1. YLuO2H2 (space group P-4m2, #115): r²SCAN average volume per atom 11.8 Å^3/atom
2. K2AgSbO4 (space group I-4, #82), +2% biaxial strain parallel to (001), zero out-of-plane strain: LDA total energy per atom referenced to zero strain 5.563 meV per atom, avg. in-plane stress (+ = tension) 2.469 GPa
3. ScAgS2 (space group R-3m, #166): r²SCAN static relative permittivity 11.5
4. MgY4Se7 (space group Cm, #8): PBEsol heat of formation -1.79 eV per atom
5. TiRhCu2 (space group P4/nmm): PBEsol lowest optical-branch frequency at the BZ center (negative for an imaginary mode) 80.43 cm⁻¹
6. CrCoGe (space group P63/mmc): r²SCAN total magnetic moment per atom 1.12 μB per atom
7. In5AlN3P3 (space group P3m1, #156): HSE12s second-order elastic constant C33 198.8 GPa, second-order elastic constant C44 36.22 GPa, ν_H 0.310, estimated Vickers hardness (empirical correlation) 6.592 GPa, polycrystalline longitudinal sound velocity 5.464 km s⁻¹, transverse elastic wave velocity in the polycrystal 2.865 km s⁻¹
8. AcSBr (space group P4/nmm, #129), uniaxial [001] strain of +2.4%, laterally clamped: HSE06 calculated minimum direct energy gap 4.462 eV, total energy per atom referenced to zero strain 4.708 meV per atom, uniaxial stress (tension positive) 1.954 GPa